DFT results

[r2SCAN] Na2Sr4(O2)5 (P2_1/c), (30-2) slab: surface energy σ = 0.43 J/m^2